Simulation summary

formula & symmetry & case & functional & result \\
\hline
ordered Ta$_{0.75}$Nb$_{0.25}$Co$_3$ & #187 & neutral Ta antisite on the Co site (TaCo) (next to 8 Co, 1 Nb and 3 Ta), 48-atom supercell, referenced to the pure elements & SevenNet-l3i5 (machine-learned potential) & formation energy 1.0 eV \\
Ti2Cr2CN3 & R-3m & (11-20) surface, 4.4 Å film & MACE-MPA-0 (machine-learned potential) & surface energy 2.5 J/m² \\
TiPtS4 & P-3m1 & neutral S-on-Pt antisite, 36-atom cell, from the pure elements & r2SCAN+rVV10 & formation energy 2.6 eV \\
AuLaS$_2$ (10$\bar{1}$0) & #166 & 7.7-Å-thick slab & DFT-r2SCAN & electron affinity 4.1 eV \\
wurtzite zinc(II) selenide & - & substitutional Pt impurity at the Zn site (PtZn), substituted fraction x = 1/18 & DFT-PBEsol & net spin moment of the cell 1.97 μB; largest spin moment on one atom 0.724 μB \\
Np$_3$Se$_4$ & #220 & - & DFT-PBEsol & density of states within about 0.4 eV of the Fermi level 2.575 states/eV per atom; spin polarisation near the Fermi level 95.70 %; largest spin moment on one atom 3.766 μB \\
CdMgSSe (100) & #31 & 4.2-Å-thick slab & HSEsol & theoretical band gap 3.6 eV \\
AsNi$_2$Sn & #59 & - & DFT-r2SCAN & lattice constant a 3.737 Å; lattice constant b 5.067 Å; lattice constant c 6.509 Å; density 8.382 g/cm³; mean distance to the nearest neighbour 2.439 Å; shortest distance between two atoms 2.379 Å \\